Computed values

| Compound | Case | Theory | Remark | Isotropic ²⁹Si hyperfine parameter A_iso [MHz] | ²⁹Si anisotropic HFCC A_aniso (A∥ = A_iso + 2A_aniso) [MHz] |
|---|---|---|---|---|---|
| Si-I | Si_i, charge +1, spin 1/2, about C3v symmetry, nucleus: Si with 4 Si at 2.35 to 2.39 Å, 5.19 Å from the atom with the most spin | DD-PBE0 on HSE06 geometries | this charge is never the stable one; rough, as it's sensitive to the k-mesh; the isotropic part lacks core polarization | -8.09 | -1.60 |